Q: What does r2SCAN+rVV10 give for the (101) surface of Sc5PtNi4 [P4/mmm] (9.3 Å film)?
A: The calculated band gap is 0.00 eV.

Task: estimate the r2SCAN meta-GGA result for the (110) surface of CsInBr3 [Fm-3m] (12.1 Å film).
Answer: ionization energy 5.35 eV

Q: What does HSE12s give for the SrHSBr (11-20) surface [P6_3mc] (11.7 Å thick film)?
A: The calculated band gap is 4.75 eV.

Q: What does DFT-LDA give for Co3Mn2Ge [P-3m1]?
A: The density of states within about 0.4 eV of the Fermi level is 0.644 states/eV per atom, the spin polarisation near the Fermi level is 45.93 % and the largest spin moment on one atom is 2.822 μB.

Q: What does r2SCAN+D3(BJ) give for the neutral V_Al defect (site 1 of 2) in AlSeO4F [P-1] (supercell size: 28 atoms)?
A: The net spin moment of the cell is 3 μB and the largest spin moment on one atom is 0.525 μB.

Task: estimate the HSE06 hybrid DFT result for the Sn3InSe4 (110) surface [P4/mmm] (11.8 Å thick film).
Answer: calculated band gap 0.00 eV

Task: estimate the rMS-RPBEl result for the Sb_Te defect in Hf3S3Se2Te [P3m1] (substituted fraction x = 1/4) (remark: doubtful: it includes the strain energy of another functional's geometry).
Answer: substitution energy 1.27 eV

Q: What does WC give for the AgScLa2 (110) surface [P4mm] (20.1 Å thick film)?
A: The work function is 2.29 eV.

Task: estimate the DFT-LDA result for the Bi_Sb defect (site 2 of 2) in RhCaSb2 [R3m] (substituted fraction x = 1/16) (remark: doubtful: it includes the strain energy of another functional's geometry).
Answer: substitution energy 0.36 eV

Task: estimate the BLYP result for the PdSrP (11-20) surface [P-6m2] (8.2 Å thick film).
Answer: work function 2.79 eV

Task: estimate the r2SCAN meta-GGA result for the CuScOS (100) surface [P4/nmm] (3.6 Å thick film).
Answer: calculated band gap 1.45 eV

Task: estimate the mBJ result for ZnVMg6O8 [P4/mmm].
Answer: largest spin moment on one atom 2.638 μB

Task: estimate the DFT (PBEsol) result for the CuBa2P2O8 (001) surface [C2/m] (19.8 Å thick film) (remark: not the ground state).
Answer: calculated band gap 0.41 eV

Q: What does evGW0@r2SCAN give for CoSI [C2/m]?
A: The calculated smallest direct gap is 1.380 eV.

Q: What does r2SCAN meta-GGA give for Zn substituting for Al in CdAl2Te4 [P-42m] (1 in 8)?
A: The lattice constant a is 5.968 Å, the lattice constant c is 6.448 Å, the mean distance from the doped site to its 4 nearest neighbours is 2.668 Å and the change in volume per atom is -0.287 %.

Task: estimate the r2SCAN meta-GGA result for the In_Mg defect in PdPtZrMg [F-43m] (substituted fraction x = 1/8).
Answer: density of states within about 0.4 eV of the Fermi level 0.561 states/eV per atom

Task: estimate the DFT (PBEsol) result for the (110) surface of Hf2NbGa [P4/mmm] (12.1 Å film).
Answer: surface energy 1.98 J/m²

Q: What does DFT (PBEsol) give for Nb substituting for Hf in Hf2Si [I4/mcm] (6.25% Nb)?
A: The density of states within about 0.4 eV of the Fermi level is 0.447 states/eV per atom.

Q: What does vdW-DF3-opt2 give for the ZnRh2 (001) surface [I4/mmm] (21.9 Å thick film)?
A: The density of states within about 0.2 eV of the Fermi level is 1.505 states/eV per atom.

Q: What does r2SCAN meta-GGA give for the RbGeF2Cl (010) surface [P2_1/m] (12.0 Å thick film)?
A: The surface energy is 0.16 J/m².

Task: estimate the optPBE-vdW result for Ge substituting for Al (site 3 of 3) in Au8Al3 [R-3c] (1 in 12).
Answer: density of states within about 0.4 eV of the Fermi level 0.221 states/eV per atom

Q: What does r2SCAN+D3(BJ) give for a neutral Sr vacancy (6-fold site) in Sr4HfO6 [R-3c] (44-atom cell)?
A: The net spin moment of the cell is 2 μB and the largest spin moment on one atom is 0.250 μB.

Q: What does LDA (VWN) give for the ZnMo2 (10-10) surface [P-3m1] (19.1 Å thick film)?
A: The calculated band gap is 0.00 eV.

Task: estimate the DSH result for SrUSe2O8 [P-1].
Answer: calculated widest gap near the Fermi level 5.863 eV and calculated gap between filled and empty levels 5.863 eV

Task: estimate the r2SCAN meta-GGA result for a thin film exposing the (11-20) face of InHf4C2Sb (approximately 8 Å thick, indexed in the ordered unit cell, with As on the outermost Sb sites).
Answer: density of states within about 0.2 eV of the Fermi level 0.464 states/eV per atom

Q: What does DFT-LDA give for a (111)-oriented surface of Fe (iron) [Fm-3m] (7.9 Å thick film)?
A: The calculated band gap is 0.00 eV.
As measured, bulk Fe (phase not stated) has a band gap of 0 eV (a metal, no gap).

Task: estimate the rVV10 result for SnHfSSe3 [P1].
Answer: lattice constant a 6.627 Å, lattice constant b 7.232 Å and lattice constant c 7.241 Å

Q: What does r2SCAN meta-GGA give for the (11-20) surface of MgAu2AgAl2 [P-3m1] (9.0 Å film) (remark: doubtful)?
A: The density of states within about 0.2 eV of the Fermi level is 0.355 states/eV per atom.

Task: estimate the HSE06 hybrid DFT result for the Al_Sn defect in Bi2SnY4 [I-42d] (substituted fraction x = 1/4).
Answer: substitution energy 1.07 eV

Task: estimate the DFT (PBEsol) result for the (111) surface of Sc2Rh6B [Fm-3m] (9.1 Å film).
Answer: work function 4.71 eV

Q: What does DFT-LDA give for a sheet of BaRh2F12 [P-1] (1 layer)?
A: The magnetic moment is 0.27 μB per atom.

Task: estimate the PET-OMat-S (machine-learned potential) result for SnPd2Ti2 [R-3m].
Answer: lowest optical phonon at the zone centre (negative if imaginary) 97.42 cm⁻¹